DFT results

crystal; symmetry; theory; C11 [GPa]; C12 [GPa]; C13 [GPa]; C33 [GPa]; C44 [GPa]; C66 [GPa]
SnPd12Sc3; P4/mmm; r2SCAN; 207; 138; 139; 205; 85.7; 83.0